According to r2SCAN+rVV10, a Cl atom (no bond to the surface; accepting 3 H bonds from O) of reacted SiMe3Cl (split into C3H9Si (on O) and Cl (with no bond to the surface)) on a-Al$_2$O$_3$ functionalized with OH at 7.2 groups/nm² (surface coverage 0.90 nm⁻²) (remark: one small patch, and a learned potential made the glass; the surface is metastable, as it has a lower form; other products may be lower) has a minimum H···A hydrogen-bond distance with this atom as acceptor A and O as donor of 1.87 angstrom and a height above the topmost non-hydrogen atom of the adsorbate-free surface of -0.6 angstrom.